Computed values

We ran G0W0+BSE on rhombohedral Ba2BiSbO6 and found that its binding energy Eb of the lowest-energy direct exciton is 0.385 eV, its energy of the lowest optically active exciton is 3.430 eV and its index of refraction at 589 nm (excitons included) is 2.402.
When scheelite-type strontium molybdate (space group I41/a) is calculated with G0W0+BSE, the binding energy Eb of the lowest-energy direct exciton is 1.767 eV, the energy of the lowest optically active exciton is 4.626 eV and the index of refraction at 589 nm (excitons included) is 1.915. Experiment gives it a refractive index of 1.94 (scheelite, single crystal).
When Al2WO6 (space group P-31m) (-1.2% biaxial strain in the (0001) plane) is calculated with HSE06+BSE, the binding energy Eb of the lowest-energy direct exciton is 1.042 eV, the energy of the lowest optically active exciton is 3.383 eV and the index of refraction at 589 nm (excitons included) is 2.322.
We ran G0W0+BSE on tetragonal lead titanate (+2% biaxial strain in the (110) plane) and found that its binding energy Eb of the lowest-energy direct exciton is 0.343 eV and its index of refraction at 589 nm (excitons included) is 2.384. Measurements on unstrained PbTiO3 (P4mm) find a refractive index of 2.6977 (at 589 nm).